Calculated properties

Compound	Method	Remark	Result
In₀.₅₆₂₅Al₀.₂₅Ga₀.₁₈₇₅As/GaAsSb (93.75% Sb), (110) orientation, at the in-plane lattice constant of InP	HSE06 + SOC	-	electron barrier from the first layer into the second 0.421 eV; hole barrier from the first layer into the second -0.978 eV; computed first layer's gap 0.985 eV; computed second layer's gap 0.428 eV
tetragonal CaMoO₄(001)/cubic In₂O₃(100) junction	r2SCAN+rVV10 with HSE06 band edges	-	valence offset (film less substrate) -0.761 eV; conduction offset (film less substrate) 1.46 eV
tetragonal Y₂BiO₂(001) on cubic BaSnO₃(100)	r2SCAN+rVV10 with HSE06 band edges	this method failed a lab check: a barrier's change between two metals on one substrate	electron barrier -1.40 eV; hole barrier 3.98 eV
cubic BaMoO₃(100) on cubic Li₃Sb(100), fit 2	r2SCAN+rVV10 with HSE06 band edges	this method failed a lab check: a barrier's change between two metals on one substrate	electron barrier 1.02 eV; hole barrier 0.00810 eV